Crystal, Space group, System, Functional, Remark, Result
gallium arsenide (GaAs), F-43m, "in shear on (111) along [1-10], other stresses relaxed", r²SCAN, -, elastic strain energy per atom at a shear strain of 21% 111.8 meV/atom; elastic strain energy per atom at a shear strain of 24.5% 147.2 meV/atom; elastic strain energy per atom at a shear strain of 28% 184.6 meV/atom; elastic strain energy per atom at a shear strain of 31.5% 223.2 meV/atom; elastic strain energy per atom at a shear strain of 35% 261.4 meV/atom; elastic strain energy per atom at a shear strain of 38.5% 298.0 meV/atom
CoAl, Pm-3m, "in tension along [100], other stresses relaxed", r²SCAN, "run without spin, though a magnetic state lies lower at the highest stress; past the first instability in r2SCAN", energy relative to the unstrained structure at 27.5% tensile strain 289.7 meV/atom; energy relative to the unstrained structure at 30% tensile strain 328.2 meV/atom; energy relative to the unstrained structure at 32.5% tensile strain 369.4 meV/atom; energy relative to the unstrained structure at 35% tensile strain 413.8 meV/atom; energy relative to the unstrained structure at 37.5% tensile strain 461.8 meV/atom; energy relative to the unstrained structure at 40% tensile strain 513.1 meV/atom
zirconium nitride (ZrN), Fm-3m, "in shear on (001) along [100], other stresses relaxed", r²SCAN, -, elastic strain energy per atom at a shear strain of 21% 216.6 meV/atom; elastic strain energy per atom at a shear strain of 24.5% 291.6 meV/atom; elastic strain energy per atom at a shear strain of 28% 372.9 meV/atom; elastic strain energy per atom at a shear strain of 30.4% 430.2 meV/atom; elastic strain energy per atom at a shear strain of 31.5% 458.3 meV/atom; elastic strain energy per atom at a shear strain of 33.2% 501.1 meV/atom
SiC, F-43m, "in uniaxial strain normal to (110), lateral lattice held", r²SCAN, -, energy relative to the unstrained structure at 18% tensile strain 387.4 meV/atom; energy relative to the unstrained structure at 21% tensile strain 493.8 meV/atom; energy relative to the unstrained structure at 24% tensile strain 603.6 meV/atom; energy relative to the unstrained structure at 27% tensile strain 714.6 meV/atom; energy relative to the unstrained structure at 30% tensile strain 824.9 meV/atom; energy relative to the unstrained structure at 33% tensile strain 932.8 meV/atom
CdTe, F-43m, "in shear on (001) along [100], other stresses relaxed", r²SCAN, -, elastic strain energy per atom at a shear strain of 28% 214.2 meV/atom
Ge, Fd-3m, "ordered alloy with O on 1 of 16 Ge sites, neutral Ge15O cell of symmetry Imm2, in shear on (111) along [11-2], other stresses relaxed", r²SCAN, "the cell distorts with no load, and only one orientation of that was followed", elastic strain energy per atom at a shear strain of 21% 82.7 meV/atom; elastic strain energy per atom at a shear strain of 24.5% 105.6 meV/atom; elastic strain energy per atom at a shear strain of 28% 128.8 meV/atom; elastic strain energy per atom at a shear strain of 31.5% 151.9 meV/atom